Computed values

HfSiO4 [I41/amd], B on Si's site next to Ti on Hf's site by HSE06 (remark: the host may rearrange around B_Si–Ti_Hf(+2)) => binding energy (positive if they attract) (B_Si(+1) + Ti_Hf(+1) → B_Si–Ti_Hf(+2)) 0.37 eV
Gd2ZnO4(100) slab [C2/m], terminated by O over O and Gd, from the bulk band edges by r²SCAN => electron affinity 2.84 eV